Computed values

Crystal  Symmetry  Case  measured  Theory  Remark  Electron affinity χ [eV]
α-cristobalite silicon(IV) oxide  -  (100) face, 7.6 Å thick layer  SiO2 (amorphous): electron affinity 0.9 eV (300 K, approximate)  PBE  -  2.41
Ga₂SeS  P3m1, no. 156  freestanding sheet, 2L  -  r2SCAN+D3(BJ)  doubtful  3.64